First-principles data

tetragonal Pt2Si, [110], [001] shear strain component = +1.8%
functional: DFT-HSE06
N(E) within ~0.2 eV of E_F: 0.204 states/eV per atom
avg. Fermi velocity v_F: 12.59 10⁵ m/s
strain energy per atom: 1.130 meV atom⁻¹
shear stress τ: 1.282 GPa

TaNb3CN (space group Cm, monoclinic), in the TaMo3CN lattice
functional: DFT-r2SCAN
N(E) within ~0.2 eV of E_F: 0.597 states/eV per atom
direction-averaged ω_p: 5.121 eV
(ρλ)_avg over directions: 9.078 10⁻¹⁶ Ω m²

Ni2AgCuIn2 (space group P3m1, trigonal), under biaxial strain of -3% in the (11-20) plane
functional: EV93
N(E) within ~0.2 eV of E_F: 0.468 states/eV per atom

Y4Ga2O (space group I4/mmm, tetragonal)
functional: DFT (LDA)
remark: doubtful: the average over energy may be far from the value at the Fermi level itself, and can even change the other way
N(E) within ~0.2 eV of E_F: 0.540 states/eV per atom

YNi2 (space group Fd-3m, cubic)
functional: DFT-r2SCAN
N(E) within ~0.2 eV of E_F: 0.498 states/eV per atom

LaZnInGa2 (space group Imm2, orthorhombic)
functional: DFT-PBEsol
N(E) within ~0.2 eV of E_F: 0.264 states/eV per atom
Voigt–Reuss–Hill shear modulus: 36.68 GPa
modulus of elasticity (Hill average): 94.29 GPa
direction-averaged ω_p: 3.476 eV
(ρλ)_avg over directions: 30.20 10⁻¹⁶ Ω m²
Poisson's ratio from the Hill-averaged bulk and shear moduli: 0.285

MoIr (space group Cmmm, orthorhombic)
functional: WC
N(E) within ~0.2 eV of E_F: 0.874 states/eV per atom
avg. Fermi velocity v_F: 3.699 10⁵ m/s

LiO8 (space group Cm), at 3 GPa
functional: r²SCAN+D3(BJ)
N(E) within ~0.2 eV of E_F: 0.253 states/eV per atom